Calculated properties

amorphous In-Ga-Zn oxide (In:Ga:Zn = 4:1:1), O atom (bonded to 1 In, 2 Ga and 1 Zn at 1.89 to 2.44 Å), defect-free, quenched sample 6 by r²SCAN with semicore states (remark: such values missed their lab check; a learned potential made the glass) => C_Q (e²qQ/h) of ¹⁷O 1.78 MHz
pristine (0001) facet of α-phase Al$_2$O$_3$, C atom (bonded to H, 2 C and Ru; one of 8 alike) of intact adsorbed Ru(EtCp)2, θ = 0.73 nm⁻² by HSE06 ΔSCF on r²SCAN+rVV10 geometries (remark: not checked against measurements) => core-level C 1s binding-energy shift (relative to C bonded to H, 2 C and Ru in gaseous Ru(EtCp)2, a mean over 8 such atoms) 0.33 eV
Nb substituting for one Ru atom at a depth of 4.4 Å in Ru(10$\bar{1}$1) by rev-vdW-DF2 (remark: this method missed its lab check on pure metals) => energy to replace one ruthenium atom with niobium using the elemental solids as reservoirs -0.60 eV
2HF-mediated cleavage of the Si–N bond in the SiO_xN_y cluster Si(OSiH$_3$)$_2$(NH$_2$)–NHSiH$_3$ in aqueous solution, reactants plus 3 explicit H2O, preformed etchant complex conc. 1 M, associative mechanism by r²SCAN-D4/SMD//B3LYP-D4 (remark: this method missed its lab check; in ωB97M-V/SMD it lies below a neighboring minimum, so is no barrier from that side) => Gibbs free energy of TS3 (Si-F bond formation) relative to the separated reactants at 25 °C -21.5 kJ/mol, ΔG(TS4) vs. separated reactants (Si–N cleavage, 25 °C) -54.2 kJ/mol
a-In-Zn-O (cation ratio In:Zn = 1:1), O atom (neighbours Zn at 1.93 Å (which has 4 O), In at 2.16 Å (6 O), In at 2.21 Å (5 O), In at 2.23 Å (5 O); 2.73 Å from the defect) at an O vacancy holding one H (charge +1; as H on metal; the missing O was bonded to 2 In and 2 Zn; nearest metals Zn at 1.9 Å, In at 2.1 Å, Zn at 2.6 Å, In at 3.0 Å and In at 3.6 Å) by HSE06 ΔSCF on r²SCAN geometries (remark: not checked against measurements; a learned potential made the glass; without the cell's charged background, about 0.2 eV higher per unit of positive charge) => ΔBE(O 1s) relative to the O mean in the defect-free film 0.39 eV
Ga-V co-doped m-ZrO$_2$ (P21/c), 3.12 cat% Ga and 3.12 cat% V, zero pressure, one Zr$_{30}$GaVO$_{64}$ SQS by r²SCAN+rVV10 (remark: not checked against measurements) => shortest lattice parameter of the pseudocubic cell 5.126 Å, second-longest pseudocubic lattice parameter 5.174 Å, long-axis lattice parameter of the pseudocubic cell 5.333 Å
OH on unpassivated amorphous HfO$_2$, molecular adsorbate, areal density 0.84 nm⁻² by HSE06-D3//r²SCAN+rVV10 (remark: not checked against measurements; one small patch, and a learned potential made the glass) => electronic adsorption energy ΔE$_{ads}$, exothermic negative -1.81 eV
zinc-blende GaSb (space group F-43m), Be on Ga's site, in its lowest form at each charge by DD-r²SCAN (remark: not checked against measurements) => relaxation volume ΔV$_{rel}$ of the -1 charge state, Fermi energy at the valence band edge -15.7 Å^3, relaxation volume ΔV$_{rel}$ of the -1 charge state, Fermi energy at the conduction band edge -38.9 Å^3, gradient of formation energy against tensile biaxial strain, (001) plane, charge -1, p-type limit (E$_F$ at VBM) 62 meV/%, linear coefficient of E$_f$(ε) for uniaxial stress in the [110] direction, ε > 0 in tension, charge state -1, ε$_F$ at the VBM 30 meV/%
GaN(0001), with three F for every four top Ga atoms, recoil ejection of N from the surface, kick along the outward normal to the N atom, which has 4 N-Ga bonds to the surface and lies 2.34 Å below the highest atom, 1.05 nm² cell at 0 K, one trajectory after a recoil of 11.44 eV by r²SCAN molecular dynamics => potential energy change ΔV at 56.39 fs along the trajectory 8.77 eV, potential energy change ΔV at 71.01 fs along the trajectory 9.11 eV
α-cristobalite SiO$_2$(101) with 4.9 Q3 silanols (single Si-OH) per nm², reaction O-Ni(acac)* + HCOOH → O-Ni(O2CH)* + Hacac (co-reactant's ligand exchange; following O-H* + Ni(acac)2 → O-Ni(acac)* + Hacac; the grafted Ni is bonded to one O and one OH of the surface), cell cross-section 1.63 nm² parallel to the surface by r²SCAN+rVV10 => R(H-O) in the transition-state geometry, new bond 0.99 Å, R(Ni-O) in the transition-state geometry, new bond 2.62 Å, d(O–H) at the TS (bond cleaved) 1.77 Å, transition-state interatomic distance of the Ni–O bond broken in the reaction, smaller of two values 1.98 Å, TS bond length of the longer of the two Ni–O bonds that are cleaved 2.11 Å, lower limit of the transition-state imaginary frequency 79 cm^-1
bare Ir(111), ordered monolayer of the sulfonic acid C18H38O3S (R-SO3H → RSO3* + ½ H2, R = octadecyl) by BEEF-vdW on rev-vdW-DF2 geometries (remark: this kind of calculation missed its lab check) => packing density with the lowest energy per molecule among 3.93, 4.49 and 5.24 3.93 molecules/nm²
a-Ga-Zn-O (cation ratio Ga:Zn = 2:1), O atom (of a hydroxyl; neighbours Ga at 1.89 Å (which has 4 O), Zn at 2.03 Å (4 O), Zn at 2.35 Å (3 O); H at 1.002 Å; 1.0 Å from the defect) at interstitial H (charge -1; as a hydroxyl; nearest metals Ga at 2.5 Å, Zn at 2.5 Å, Zn at 2.5 Å, Zn at 2.6 Å and Ga at 2.7 Å) by HSE06 on r²SCAN geometries (remark: such values missed their lab check; a learned potential made the glass; metals trap two of the electrons; includes a lasting rearrangement of the glass; the sign means little, as η is near 1) => C_Q (e²qQ/h) of ¹⁷O -4.57 MHz, electric-field-gradient (EFG) asymmetry η 0.90